DFT results

DFT (r2SCAN) gives Cd4BeS5 (space group I-4m2) a conduction-band effective mass of 0.20 m_0.
DFT (r2SCAN) predicts that Cu2MnHfS4 (space group I-42m) (+1% biaxial strain in the (010) plane) has a conduction-band effective mass of 1.13 m_0.
rev-vdW-DF2 gives InBiS (space group C2/m) (remark: doubtful: the gap is so narrow that the bands may be inverted) a conduction-band effective mass of 0.09 m_0.
rVV10 gives hexachlorobenzene (perchlorobenzene) (+1% biaxial strain in (100), no Poisson relaxation) a conduction-band effective mass of 0.72 m_0.
DFT-PBEsol predicts that cadmium tin diphosphide chalcopyrite ((100)-plane biaxial strain: -2%) has a conduction-band effective mass of 0.04 m_0. When unstrained CdSnP2 (chalcopyrite, I-42d) is measured, the electron mass is 0.036 m_e (300 K).
DFT-PBEsol predicts that In2CS (space group I-42d) has a conduction-band effective mass of 0.07 m_0.
DFT-PBEsol gives scandium orthotantalate (ScTaO4) (space group P2_1) a conduction-band effective mass of 1.94 m_0.
DFT (r2SCAN) gives In6AlAsP2Sb4 (space group Cm) (remark: doubtful: the gap is so narrow that the bands may be inverted) a conduction-band effective mass of 0.03 m_0.